Calculated properties

1. Ir thermal ALD on Ir(111) with CpIr(cod) as precursor and O₃ as co-reactant, doses: 10 Pa for 2 s then 100 Pa for 10 s, with 5 s purges, cod: 1,5-cyclooctadiene: a mean-field microkinetic model on r²SCAN+rVV10//rev-vdW-DF2 (worse than guessing on published processes) (remark: this model missed its lab check; the model has no sink for the precursor's carbon, so any that stays limits growth; saturation is unsure, as dense layers rebuild the surface; no growth of Ir, with solid IrO2 favoured; that may be false, as this functional puts deposition too far uphill) net growth per cycle of iridium at a deposition temperature of 100 °C 0.00 atoms/nm², net growth per cycle of iridium at a deposition temperature of 200 °C 0.00 atoms/nm², net growth per cycle of iridium at a deposition temperature of 300 °C 0.0083 atoms/nm²